DFT results

N3OY4 (Pm-3m) by r2SCAN => shear modulus of elasticity 125 GPa, Young's modulus (Y) 302 GPa
BiGaO3 (Pc) by r2SCAN => shear modulus of elasticity 51 GPa, Young's modulus (Y) 128 GPa
Al2MoSi4W2 (C222) by r2SCAN => shear modulus of elasticity 150 GPa, Young's modulus (Y) 363 GPa
Rh2W (Cmcm) by PBEsol => shear modulus of elasticity 156 GPa, Young's modulus (Y) 402 GPa
As4InK (Fdd2) by r2SCAN => shear modulus of elasticity 19 GPa, Young's modulus (Y) 48 GPa
Li2Si (Pnma) by r2SCAN => shear modulus of elasticity 36 GPa, Young's modulus (Y) 83 GPa [measured: Li2Si (phase not stated): Young's modulus = 68 GPa (approximate, read from a plot, nanoindentation)]
3R-WS2 (R3m) by r2SCAN+rVV10 => shear modulus of elasticity 42 GPa, Young's modulus (Y) 102 GPa [measured: WS2 (P63/mmc): Young's modulus = 302.4 GPa (monolayer)]
BiGa2KNaSb7 (Pmn21) by r2SCAN => shear modulus of elasticity 15 GPa, Young's modulus (Y) 38 GPa
Pb2Pd3S2 (R-3m) by r2SCAN => shear modulus of elasticity 22 GPa, Young's modulus (Y) 60 GPa
AlC2NSi2 (P3m1) by r2SCAN+rVV10 => shear modulus of elasticity 171 GPa, Young's modulus (Y) 408 GPa
Ta3V5N10 (Cmcm) by r2SCAN => shear modulus of elasticity 187 GPa, Young's modulus (Y) 459 GPa
As2BiCd2LaLi2SbSc (P3m1) by r2SCAN => shear modulus of elasticity 32 GPa, Young's modulus (Y) 79 GPa